First-principles data

Calculations on a neutral interstitial hydrogen atom (H_i) in Sc2HfRu3 (space group P4/mmm) (24-site supercell, all Δμ = 0 relative to the elemental phases) with DFT (r2SCAN) yield an E_form of -0.82 eV. With hybrid DFT (HSE06), we obtain for a (110)-oriented surface of TiW4 (space group I4/m) (t_film = 10.0 Å) a theoretical bandgap energy of 0.00 eV. With HSE06+D3, we obtain for an isolated sheet of InGa3Se3S (space group Pm) (1L) (remark: doubtful) an EA of 3.69 eV. With rVV10, we obtain for Mo2VSe6 (space group Cm) an average volume per atom of 21.0 Å^3/atom. With hybrid DFT (HSE06), we obtain for phosphorus replacing nitrogen (PN) (site 2 of 4) in YScN2 (space group P2/m) (1 out of 12) an energy of substitution of 2.29 eV. With hybrid DFT (HSE06), we obtain for a (010)-oriented surface of Ba3NF3 (space group P21/m) (t_film = 8.0 Å) a theoretical bandgap energy of 1.57 eV. Calculations on a neutral vacant uranium site (VU) in UAsTe (space group P4/nmm) (calculated in a cell of 24 atoms) with PBEsol+SOC yield an average DOS within approximately ±0.4 eV of the Fermi level of 1.638 states/eV per atom, a total magnetization of the cell of 10.62 μB, a largest local spin magnetic moment μ_spin of 1.623 μB and a magnitude of the largest atomic orbital magnetic moment of 2.603 μB. Calculations on a (010)-oriented surface of Sr3Cu2O5 (space group Immm) (t_film = 7.8 Å) with MACE-MPA-0 (machine-learned potential) yield a surface energy γ of 0.86 J m⁻².